First-principles data

[r2SCAN+rVV10] HfO2 (amorphous), reaction Hf-O + HBr → Hf-Br + H-O of one molecule with one Hf-O bond, at one 2.26 Å bond picked as typical, with the attacked Hf bonded to 7 O, and the leaving O to 4 Hf at angles of 103°, 114° and 137° to the bond, in the product (remark: a learned potential made the glass; other bonds change too; the molecule falls apart with no barrier): interatomic distance from the attacked Hf center to the leaving-group O = 3.81 Å, d(Hf–Br) between the attacked atom and the Br from the molecule = 2.81 Å, internuclear distance r from the transferred H to the Br of the attacking molecule = 2.39 Å, O···H distance (leaving atom to transferred atom) = 0.97 Å